{"compound": "amorphous Ga2O3", "system": "metal atom (of those within 4 Å) whose 1s level changes most at an O vacancy (charge +2)", "method": "r2SCAN", "remark": "such values missed their lab check; a learned potential made the glass; some sites aren't minima in HSE06; some sites include a lasting rearrangement of the glass", "mean abs(C_Q) of ⁷¹Ga for 39 sites with Ga as that atom [MHz]": 24.0, "smallest magnitude of the ⁷¹Ga quadrupole coupling constant C_Q over 39 sites where the metal is Ga [MHz]": 9.5, "highest gallium-71 quadrupolar coupling magnitude C_Q across 39 sites where the atom is gallium [MHz]": 53.5, "1σ spread in the absolute ⁷¹Ga quadrupole coupling constant C_Q across 39 sites where the atom is Ga [MHz]": 10.5, "average absolute ⁷¹Ga C_Q of the 24 Ga sites with 4 O bonds [MHz]": 26.5, "average absolute ⁷¹Ga C_Q of the 14 Ga sites with 5 O bonds [MHz]": 19.5}
{"compound": "bare Si(100), with buckled dimers (p(2×2))", "system": "C atom (bonded to H and 2 C; one of 3 alike) of intact adsorbed phenol, coverage 0.85 per nm²", "method": "PBEsol ΔSCF on r²SCAN+rVV10 geometries", "remark": "not checked against measurements", "core-level C 1s binding-energy shift (relative to C bonded to H and 2 C in gaseous phenol, a mean over 3 such atoms) [eV]": -1.11}
{"compound": "4H-SiC", "system": "antisite Si on the C sublattice next to a F substitutional on C (Si_C–F_C), 4H polytype, charge 0, spin 1/2, on the quasi-cubic site of C and the quasi-cubic site of C, about C1 symmetry, nucleus: Si with 4 Si at 2.17 to 2.21 Å, part of the defect, 3.51 Å from the atom with the most spin", "method": "r²SCAN on HSE06 geometries", "Voronoi spin population of the atom [electrons]": 0.015}
{"compound": "In-Ga-Zn oxide (amorphous, 2:1:3 metal atomic ratio)", "system": "O atom (bonded to 1 In, 1 Ga and 1 Zn; 3.21 Å from the defect) at an O vacancy holding one H (charge -1; as H on metal; the missing O was bonded to 1 Ga and 3 Zn; nearest metals Ga at 1.8 Å, Zn at 1.9 Å, Zn at 2.5 Å, Zn at 2.9 Å and Zn at 3.3 Å)", "method": "r2SCAN", "remark": "not checked against measurements; a learned potential made the glass; it may ionize in a larger cell; metals trap two of the electrons, and in HSE06 such forms are almost never as stable as charge +1; without the cell's charged background, about 0.2 eV higher per unit of positive charge; with the core hole its sign may differ", "initial-state O 1s core-level binding energy shift relative to the O average in the defect-free film [eV]": -0.07, "O 1s binding energy shift in the initial-state approximation, relative to the same atom without the defect [eV]": -0.16}
{"compound": "amorphous Ga-Zn-O with Ga:Zn = 5:1", "system": "O atom (neighbours Ga at 1.80 Å (which has 4 O), Ga at 1.82 Å (5 O), Zn at 2.09 Å (5 O); 3.04 Å from the defect) at an O vacancy (charge +2; the missing O was bonded to 3 Ga; nearest metals Ga at 2.6 Å, Ga at 2.7 Å, Ga at 2.8 Å, Ga at 3.0 Å and Ga at 3.4 Å)", "method": "r2SCAN", "remark": "such values missed their lab check; a learned potential made the glass", "¹⁷O QCC (C_Q) [MHz]": 4.93, "EFG tensor asymmetry": 0.86}
{"compound": "Al_C at a C dangling-bond site backed by three Si atoms near the SiO2/4H-SiC{0001} interface", "system": "depth 0.9 Å in the 4H-SiC, SiO2 on C-face (000-1), interface 2", "method": "HISS", "remark": "one site in one model; includes a wider rearrangement of the stack; its depth differs with its charge; the same calculation in HSE06 missed its lab check", "defect level (+4/+2) above E_V of 4H-SiC [eV]": 0.95, "defect level (+2/+1) above E_V of 4H-SiC [eV]": 1.73, "defect level (+1/0) above E_V of 4H-SiC [eV]": 1.67}
{"compound": "Sr-substituted polar orthorhombic Hf0.25Zr0.75O2 with Sr on 6.25% of cation sites and 3.12% of the O sites vacant to compensate it", "system": "zero stress, one Zr23Hf7Sr2O62 SQS supercell, best unconstrained minimum-energy path found for switching 32 f.u.", "method": "r2SCAN", "remark": "not checked against measurements", "ferroelectric switching barrier [meV per formula unit]": 28.0}
{"compound": "individual Na atom on an uncovered InAs(110) substrate", "method": "r²SCAN+rVV10", "nearest As neighbor distance at the minimum-energy binding site [Å]": 2.96, "height above the topmost atom of the clean surface at the most stable adsorption site [Å]": 1.02, "net Bader charge at the lowest-energy adsorption site [e]": 0.83, "adatom local spin magnetic moment, magnitude, by Hirshfeld analysis at the energetically most favorable site [Bohr magnetons]": 0.14}
{"compound": "cubic diamond (C)", "system": "N on a lattice site next to Be on a lattice site (N_C–Be_C), charge 0, spin 1/2, about Cs symmetry, nucleus: C with 4 C at 1.49 to 1.55 Å, 1.49 Å from the atom with the most spin", "method": "PBEsol on HSE06 geometries", "isotropic ¹³C hyperfine coupling constant [MHz]": -7.04, "axial component b of the carbon-13 hyperfine tensor (A∥ = a + 2b) [MHz]": 1.79, "Voronoi spin population of the atom [electrons]": 0.008}
{"compound": "α-Al2O3", "space_group": "R-3c", "system": "Cr on Al's site, charge -2, spin 5/2, about C3 symmetry, nucleus: Al with 6 O at 1.83 to 1.99 Å, 3.24 Å from the atom with the most spin, mean of 3 alike", "method": "PBEsol on HSE06 geometries", "²⁷Al quadrupolar coupling constant [MHz]": -7.07, "Voronoi spin population of the atom [electrons]": 0.004}
{"compound": "CH2/Ni2Al3(10-11) (Al-terminated)", "method": "optB88-vdW//rev-vdW-DF2", "remark": "the same calculation in rev-vdW-DF2 missed its lab check", "reaction energy of formation from gaseous CH4 and gaseous H2 [eV]": 0.16}
{"compound": "H-capped Si0.5Ge0.5(100)-(2×1) surface (one H per dimer atom) to which 3.3 O per nm² have been added", "system": "recoil ejection of SiO2 from the surface, one trajectory at a recoil energy of 16.15 eV, collective outward-normal kick to SiO2 including bridging ligands, 1 Si-Ge, 1 Si-O and 2 O-Si surface bonds, Si 2.69 Å below the highest atom, 1.22 nm² cell, 0 K, departing species defined as the kicked atoms and any ligands hanging on them, excluding any that split off", "method": "r²SCAN molecular dynamics", "vertical rise of the escaping fragment at 7.64 fs [Å]": 0.53, "vertical rise of the escaping fragment at 16.3 fs [Å]": 1.05, "vertical rise of the escaping fragment at 25.28 fs [Å]": 1.50, "vertical rise of the escaping fragment at 37.28 fs [Å]": 2.02, "vertical rise of the escaping fragment at 50.78 fs [Å]": 2.51, "vertical rise of the escaping fragment at 65.63 fs [Å]": 3.01}